In the lab, BaO (Fm-3m) shows a band gap of 3.8 eV. According to PBEsol+SOC, rock-salt BaO (Fm-3m) has a theoretical largest eigenvalue gap in the neighborhood of the Fermi level of 1.786 eV and a theoretical E_LUMO − E_HOMO of 1.786 eV.